Calculated properties

* β-Ga2O3 [C2/m], complex formed by substitutional S on the O site and substitutional S on the O site (S(O)–S(O)), charge +1, spin 1/2, on the O site with 3 Ga at a mean 1.91 Å and the O site with 3 Ga at a mean 1.91 Å, about Ci symmetry, nucleus: Ga with 5 O at 1.91 to 2.12 Å and 1 S at 2.31 Å, 2.31 Å from the atom with the most spin, mean of 2 alike: DD-PBE0 on HSE06 geometries (remark: this charge is never the stable one; the isotropic part lacks core polarization) Fermi contact term for ⁶⁹Ga -32.9 MHz, ⁶⁹Ga anisotropic hyperfine parameter b (A∥ = a + 2b) 0.95 MHz